Compound & System & Method & Remark & Segregation energy from its most stable site in bulk Ru (negative if bound) (mean per solute atom) [eV] \\
\hline
hcp-Ru asymmetric 86° (8 $\bar{9}$ 1 5)/(4 $\bar{3}$ $\bar{1}$ $\bar{1}$5) grain boundary with C impurities & lowest-energy solute arrangement identified, 1.93 per nm² & r²SCAN & not checked against measurements & -1.55 \\